Simulation summary

G0W0@r²SCAN + r²SCAN relaxation energies gives the Pt interstitial in ferroelectric lithium niobate (remark: a lower state may be missing; spin-orbit coupling matters here, and is left out; less sure for a partly filled d or f shell; an unsure finite-size correction; the host's gap is unsure; the guest may have taken a host atom's site; not converged with the cell's size; not checked against measurements) a (+5/+4) defect level above the top of the valence band of 0.79 eV and a (+4/+2) defect level above the top of the valence band of 3.36 eV. r²SCAN ΔSCF predicts that an O atom (neighbours Zn at 1.95 Å (which has 5 O), Zn at 1.97 Å (4 O), Zn at 2.09 Å (4 O), In at 2.12 Å (5 O)) in amorphous phase of In-Ga-Zn-O with 1:4:1 cation stoichiometry (defect-free, melt-quenched sample 4) (remark: not checked against measurements; a learned potential made the glass) has an O 1s binding energy relative to the average for oxygen in the defect-free film of -0.43 eV. r²SCAN on r²SCAN+rVV10 geometries predicts that a C atom (in C8H23N2Si; bonded to 3 H and C; one of 4 alike) of reacted SiH2(NEt2)2 (turned into C8H23N2Si (with H from the slab, on Ga and O)) on a-InGaZnO4 (6.9 OH/nm²) (θ = 0.43 nm⁻²) (remark: one small patch, and a learned potential made the glass; the surface is metastable, as it has a lower form; other products may be lower) has an atoms-in-molecules (AIM) charge on C in the ground state of -0.08 e, a Bader charge on C in the core-hole state, including the charge of the hole of -1.13 e, a change in adsorbate Bader electron population from the ground state to the core-hole state (overestimates electron transfer) of 0.09 and a range of initial-state C 1s core-level shifts among like atoms (max − min) of 0.20 eV. r²SCAN gives vacancy-mediated migration of K in NbSi2 (niobium disilicide) [P6_222, hexagonal] (Si-site substitutional–vacancy pair, vacancy also on the Si site) a Bader atomic charge of potassium in the transition-state configuration of 0.48 e, a local magnetic moment on K in the transition state of 0 μB, a V_rel (saddle point) of 14.4 Å^3, a shortest K-Nb interatomic distance at the saddle point of 2.70 Å and a shortest K-Si interatomic distance at the saddle point of 2.77 Å. ωB97M-V//ωB97X-D3(BJ) gives the gas-phase dissociation V(SMe)4⁺ → V(SMe)3 + SMe⁺ (rearranged) (remark: not checked against measurements; far from the other functionals; the double hybrid and the other functionals disagree) a dissociation energy (T = 0 K) of 2.59 eV. DD-r²SCAN predicts that a complex of Al on the Si site and O on the N site in beta-silicon nitride [P6_3/m, hexagonal] (N site type: 3 × Si at mean 1.73 Å, spin polarization 0 μB at q = 0 and 1 μB at q = -1) (remark: one charge is never the lowest (negative U); from an extrapolated curve; such values missed their lab check) has a relaxation energy in charge state -1, from the equilibrium geometry of charge state 0 of 2.43 eV. HSE gives a Si atom (bonded to 3 O at 1.63 to 1.65 Å and 1 Si at 2.41 Å; 1.5 Å from the defect's centre; 1.3 Å into the amorphous SiO2 from the interface) at an O vacancy (charge 0; 2.7 Å into the amorphous SiO2 from the interface) in a stack of SiO2 on strained Si0.5Ge0.5(001) lattice-matched in plane to Si (remark: one small model of the interface; the alloy is an ordered stand-in) a ground-state IAO charge of Si of 1.37 e. ωB97X-D3(BJ) predicts that the transition state of the gas-phase abstraction Mo((CH3)3CN)2(N(CH3)2)2 + CH3 → Mo(CH3C(CH2)(CH3)N)((CH3)3CN)(N(CH3)2)2 + CH4 (doublet pathway) has a distance between the C and H atoms of the bond being broken of 1.34 Å, a bond order (Mayer) of the C–H bond undergoing cleavage of 0.51, a d(C–H) of the forming bond of 1.35 Å and a Mayer bond order of the forming C-H bond of 0.55. LC-ωPBE-D3(BJ)/SMD//B3LYP-D4 gives the NH3-assisted W-O hydrolysis step in aqueous etching of WO3 (modeled by the WO2(OH)-OWO2OH cluster) (3 extra explicit H2O, [etchant] = 1 M, hydrolysis pathway) (remark: this method missed its lab check; the vibrations don't confirm a saddle; the metal has fewer neighbors than in many solids, so may react far more easily than its film; the metal may hold too few waters; ωB97M-V's barriers on metals are below measured ones; forms with a further bridge, which can be much lower, were left out) a largest free energy barrier at 25 °C measured from the reactants or any preceding minimum of 44.7 kJ/mol and a common logarithm of the transition-state theory (TST) rate per bond per second in 1 molar etchant at 25 °C of 5.0. DD-r²SCAN gives Re on Ge's site in diamond-cubic Ge [Fd-3m] (in its lowest form at each charge) a (0/-1) defect level above the top of the valence band of 0.06 eV, a shift per unit pressure of the (0/-1) defect level measured from the valence band edge, ET − EV of -4 meV/GPa and a pressure coefficient of EC − ε(0/-1) of 52 meV/GPa. BEEF-vdW on rev-vdW-DF2 geometries gives an ordered monolayer of the phosphonic acid C6H7O3P (R-PO(OH)2 → RPO3H* + H*, R = phenyl, H* on a surface anion) on bare RuO2(110) (remark: not checked against measurements; r2SCAN+rVV10's magnetism here may be an artefact; a small difference, which magnifies errors; at one density or more, without spin, though the layer may be magnetic) a differential reaction energy per molecule from 2.55 to 3.40 molecules/nm² (negative = favorable) of -1.2 eV. ωB97X-D3(BJ) gives the gas-phase ligand exchange Ta(N(CH3)2)5 + SiH2Cl2 → TaH(N(CH3)2)4 + SiHCl2N(CH3)2 a R_Ta–N (reacting bond in reactant 1) of 2.02 Å, a Mayer bond order in reactant 1 of the Ta–N bond involved in the reaction of 1.10, an atomic charge of Ta in the first reactant from Hirshfeld population analysis of 0.73 e, a r(Si-H) for the reacting bond of reactant 2 of 1.47 Å, a Mayer bond order (MBO) of the reactive Si–H bond in the second reactant of 0.94 and a Hirshfeld atomic charge q(Si) in the second reactant of 0.35 e. r²SCAN+rVV10 predicts that the reaction O(g) → O(surface) on rhodium (111) surface, bare before adsorption, with 16.1 × 10¹⁴ O atoms/cm² adsorbed (0.75 nm² supercell) (remark: this method missed its lab check; r2SCAN+rVV10's magnetism here may be an artefact) has a cumulative average reaction energy up to this coverage, starting from zero of -4.34 eV. ωB97M-V/C-PCM//B3LYP-D4 predicts that the aqueous reaction H15FSi10 (SMILES F[Si]12[SiH2][SiH]3[SiH2][SiH]([SiH2][SiH]([SiH2]3)[SiH2]1)[SiH2]2) + NH2OH → H18FNOSi10 (SMILES NO[Si]1(F)[SiH2][SiH]2[SiH2][SiH]([SiH3])[SiH2][SiH]([SiH2]2)[SiH2]1) (in pure water, 1 M undissociated molecules, continuum solvation only) (remark: checked against only a few measurements) has a Gibbs free energy of reaction at 25 °C of -53.5 kJ/mol. r²SCAN molecular dynamics gives one impact of a neutral 35 eV Ar atom on rearranged form of amorphous SiO2 with F (incident along the normal, aimed at a point 0.1 Å from the highest Si atom, on a line that passes 0.89 Å from F 0.8 Å above the top and 0.10 Å from Si 0.4 Å below the top, slab at 0 K, at the moment of the greatest force on the projectile) (remark: one trajectory, not a mean; a learned potential made the glass) a force experienced by the projectile of 29.0 eV/Å, a projectile distance to the closest fluorine atom of 1.59 Å, a projectile depth coordinate measured from the host's highest atom (positive into the solid) of -1.90 Å and a projectile KE of 22.54 eV. DD-r²SCAN predicts that F on O's site in cubic Y2O3 [Ia-3] (net spin 1 μB at charge 0 and 0 μB at charge -1, in a metastable form at charge -1) (remark: a lower electronic state was found; such values missed their lab check) has a relaxation energy in charge state 0, from the equilibrium geometry of charge state -1 of 0.95 eV, a Huang–Rhys factor for lattice relaxation after the charge-state change -1 → 0, evaluated in charge state 0 of 23, an effective phonon energy ħΩ in charge state 0, along the 0/-1 configuration coordinate of 35 meV, a relaxation energy in charge state -1, from the equilibrium geometry of charge state 0 of 0.81 eV, a Huang–Rhys factor for lattice relaxation after the charge-state change 0 → -1, evaluated in charge state -1 of 20 and an effective phonon energy ħΩ in charge state -1, along the 0/-1 configuration coordinate of 33 meV. HSE predicts that a complex of a Be substitutional and a Be substitutional in diamond (carbon) (charge 0, spin 1, about C3v symmetry, nucleus: C with 3 C at 1.50 to 1.57 Å and 1 Be at 1.60 Å, 2.99 Å from the atom with the most spin, mean of 3 alike) has a smallest-magnitude principal value of the ¹³C hyperfine tensor of 6.24 MHz, a ¹³C hyperfine tensor eigenvalue with the second-largest absolute value of 6.27 MHz, a largest-magnitude principal component of the carbon-13 HFC tensor of 20.5 MHz and a core polarisation term of the ¹³C isotropic HFCC of -5.40 MHz. r²SCAN gives interstitial In in Ni3Si [Pm-3m] (remark: not checked against measurements; a lower, disordered structure isn't counted; it pushes an atom of Ni off its site) an E_sol(In) vs. bulk In of 5.20 eV. HSE gives H interstitial near the amorphous Al2O3/amorphous SiO2 interface (site in a-Al2O3 at 3.0 Å from interface no. 1, bound to 1 O in the +1 state and to 2 Al in the -1 state) (remark: one site in one model; a metastable level; includes a wider rearrangement of the stack; the H stays a proton, with its electrons on the stack's own atoms; this method missed its lab check; includes rebonding) a vertical transition level relative to the a-Al2O3 valence band maximum, q = 0 → -1 of 5.58 eV, an E_rel (q: 0 → -1, after the vertical transition) of 2.74 eV, a vertical transition level relative to the a-Al2O3 valence band maximum, q = -1 → 0 of 0.03 eV, an E_rel (q: -1 → 0, after the vertical transition) of 2.82 eV and a mass-weighted distortion ΔQ (0/-1) of 16.5 amu^½ Å. r²SCAN ΔSCF on r²SCAN+rVV10 geometries predicts that a surface Si atom (bonded to 4 Ni and Si, and to Br of the adsorbate; 0.1 Å above the adsorbate-free surface's top heavy atom; one of 2 alike) beside reacted TiBr4 (split into Br3Ti (on Ni and Si) and Br (on Si)) on bare NiSi(010), in the setting Pnma, whose b is the shortest axis (coverage 0.89 per nm²) (remark: its lab check passed, but had no case like this; the thin slab distorts; the surface is metastable, as it has a lower form; other products may be lower) has a Si 2p3/2 binding energy (referenced to the Fermi level, calibrated to one measured line) of 99.83 eV, a Si 2p3/2 core-level shift with respect to the substrate line of 0.26 eV, an initial-state part of BE(Si 2p3/2) − BE(substrate Si 2p3/2) of 0.18 eV and a final-state term of ΔEB(Si 2p3/2) relative to the substrate peak of 0.08 eV. ωB97M-V//r²SCAN+rVV10 gives the ligand transfer F* + GeCl4 → Cl* + GeFCl3, which hands Cl to a top Sn atom (originally bonded to 6 F) on SnF4(001) (1.65 nm² cell) (remark: not checked against measurements) an E_ads before reaction (negative = bound) of -0.40 eV, an overall reaction energy, separated reactants to separated products of -0.26 eV, a reaction energy from the separated reactants to the adsorbed products, before desorption of -0.79 eV and a desorption energy (E_des) of the gas-phase product of 0.53 eV. HSE predicts that a complex of Hf on the Zr site and the O self-interstitial in monoclinic zirconia [P2_1/c, monoclinic] (charge +1, spin 1/2, about C1 symmetry, nucleus: Zr with 8 O at 2.07 to 2.58 Å, 2.58 Å from the atom with the most spin) (remark: this charge is never the stable one) has a ⁹¹Zr quadrupole coupling constant CQ of -26.9 MHz, a quadrupole asymmetry parameter of 0.14, a ∫(ρ↑ − ρ↓) dV over the atom's Voronoi cell of -0.004 electrons, a PAW-sphere s spin population of the atom of -0.001 electrons and a d-orbital spin population in the atom's PAW sphere of -0.003 electrons. r²SCAN+rVV10 predicts that the reaction Si-O + H2S → Si-SH + H-O of one molecule with one Si-O bond in a-HfSiO4 (single 1.61 Å Si–O bond, a low-TS, low-product choice, attacked Si linked to 4 O, leaving O linked to 1 Si and 1 Hf at an angle of 137° to the bond) (remark: not checked against measurements; a learned potential made the glass; other bonds change too; the search is unsure in glasses with a metal) has an insertion energy of the intact molecule from the gas phase to a site beside the bond in the empty glass of -0.50 eV. r²SCAN gives a complex of Sr on the Hf site and a vacancy on the O sublattice in HfZrO4 (HZO) [Pc, monoclinic] (polar o-phase, (001) planes stacked Hf/Zr/Hf/Zr, q = 0, O site with 2 × d(Hf–O) of 2.04–2.13 Å and 1 × d(Zr–O) of 2.17 Å) (remark: such values missed their lab check) an O 1s XPS binding energy shift from the pristine host (initial-state approximation, one atom 2.4 Å away from the defect center) of -0.41 eV, an O 1s XPS binding energy shift from the pristine host (initial-state approximation, one atom 2.5 Å away from the defect center) of 0.31 eV, an O 1s XPS binding energy shift from the pristine host (initial-state approximation, one atom 2.6 Å away from the defect center) of -0.30 eV, an O 1s XPS binding energy shift from the pristine host (initial-state approximation, one atom 2.7 Å away from the defect center) of -0.44 eV, an initial-state O 1s ΔBE referenced to the defect-free host (1 atom, distance to defect center 2.9 Å, algebraic minimum over 2 nonequivalent sites at that distance) of -0.43 eV and an O 1s BE shift vs. defect-free bulk in the initial-state approximation (single atom 2.9 Å from the defect centre, higher-valued of 2 environments at this distance) of 0.21 eV. harmonic transition-state theory on RPBE//rev-vdW-DF2 predicts that AlH2(CH3)(ads) → AlH(CH3)(ads) + H(ads) on Al-terminated Ni2Al3(10-11) has a log10(k1/s⁻¹), forward step, T = 200 °C of 10.4, a log10(k1/s⁻¹), forward step, T = 300 °C of 10.9, a log10(k1/s⁻¹), forward step, T = 400 °C of 11.3, a common logarithm of the rate constant of the back reaction in s⁻¹ per site, at 300 °C and unit coverages of 9.4 and a log10 of the reactive sticking coefficient at 300 °C of 0.0. GGA-PBEsol gives Ni at the Σ7 (321)[-111] symmetric tilt grain boundary in fcc Cu (one solute atom per 0.96 nm²) (remark: only its sign in r2SCAN was checked against measurements) a Rice-Wang embrittlement energy per solute atom, signed negative for embrittlers and positive for cohesion enhancers, solute at its lowest-energy site on either fracture surface of 0.00 eV. rev-vdW-DF2 on r²SCAN+rVV10 geometries predicts that single Re atom on S-deficient freestanding monolayer 1T-TiS2, one S atom removed from the top surface (remark: not checked against measurements) has an Eb for penetration through the sheet, from the most stable site of 1.55 eV. r²SCAN predicts that AlAs (aluminum arsenide) [F-43m, cubic] (compressive loading in the [111] direction, uniaxial stress state) (remark: past the first instability in r2SCAN) has a lowest vibrational frequency of a small supercell strained 20% in compression (rigid translations removed, imaginary shown as negative) of -2.64 THz. HSE06 on r²SCAN+rVV10 geometries predicts that GaN (wurtzite), Zn content 16.7% and Zr content 16.7% of cation sites (biaxially strained (+2%) (0001) film, single Ga32Zn8Zr8N48 SQS, coherent polarization reversal through the layered hexagonal phase) (remark: not checked against measurements) has a ΔEsw (switching barrier) of 285.4 meV per formula unit. PBE0-D3(BJ)//ωB97X-D3(BJ) gives SiBr4 + Ga(CH3)3 → SiBr3CH3 + Ga(CH3)2Br (gas-phase ligand exchange) (remark: not checked against measurements) a H(TS) − H(separated reactants) at 298 K on the singlet (S = 0) surface of 93.2 kJ/mol. PBE0-D3(BJ)/SMD//B3LYP-D4 predicts that the aqueous cleavage of the Si-N bond of Si(OH)F2-NHSiH3 (a cluster model of silicon nitride) by HF2⁻ with NH4⁺ (3 further explicit waters, etchant at 1 mol/L, its parts already together, associative path) (remark: this method missed its lab check) has a G_rel of the reactant complex (RC) at 25 °C, with the infinitely separated reactants set to zero of 7.4 kJ/mol, a Gibbs free energy of the first transition state (Si-F bond formation) relative to the separated reactants at 25 °C of 33.7 kJ/mol, a ΔG of the first intermediate (adduct) vs. separated reactants at 25 °C of 4.7 kJ/mol, a free energy at 25 °C of the second activated complex (2 hydrogen transfers) relative to the sum of the individual reactant free energies of 14.3 kJ/mol, a G_rel of intermediate 2 (adduct, 25 °C, reference: reactants at infinite separation) of -4.7 kJ/mol and a G(TS3, Si-O forming) − G(separated reactants) at 25 °C of 24.2 kJ/mol. r²SCAN+rVV10 gives one Co adatom on the Ag(111) surface biaxially compressed by 3% a d(ad–Ag), shortest, most stable site of 2.56 Å, a perpendicular height over the clean surface's highest atom, in the most favorable site of 1.94 Å, a QTAIM (Bader) charge at the minimum-energy site of 0.22 e, an abs(μ_spin) on the adatom (Hirshfeld, lowest site) of 2.15 μB and a hcp-hollow energy minus fcc-hollow energy of 0.001 eV.